Calculations on the reaction SiHCl3(g) → SiHCl2* + Cl* (dissociative adsorption; the two halves go to the two atoms of one dimer) at whichever two nearby dimer atoms give the lowest path (bare Ge and bare Ge) on clean Ge(001)-2×1, strained by −3.0% in its plane (2.41 nm² cell) with r2SCAN+rVV10 yield a new Si-Ge bond length in the product of 2.36 Å and a new Cl-Ge bond length in the product of 2.20 Å.
With r2SCAN+rVV10, we obtain for the reaction Ge-H* + SiHCl3 → Ge-SiHCl2* + HCl on Si0.5Ge0.5(100)-(2×1), with one H on each dimer atom (1.22 nm² cell) (remark: one random arrangement of the alloy; other bonds change too) a newly formed Si-Ge bond length in the product of 2.37 Å.